Simulation summary

With mBEEF, we obtain for GaRuMg [Cmcm, No. 63] (remark: doubtful: the average over energy may be far from the value at the Fermi level itself, and can even change the other way) an electronic density of states near the Fermi level (within about 0.2 eV) of 0.398 states/eV per atom.

With HISS, we obtain for TiPbH4 [R-3m, No. 166] an electronic density of states near the Fermi level (within about 0.2 eV) of 0.209 states/eV per atom.

With HSE06, we obtain for Pd8Al [I4/mmm] an electronic density of states near the Fermi level (within about 0.2 eV) of 0.702 states/eV per atom.

Calculations on PbInCo2Ir2Hf2 [P-4m2, No. 115] with r2SCAN yield an electronic density of states near the Fermi level (within about 0.2 eV) of 0.292 states/eV per atom, a near-EF spin polarization of 46.84 % and a max. atomic spin moment ms of 1.670 Bohr magnetons.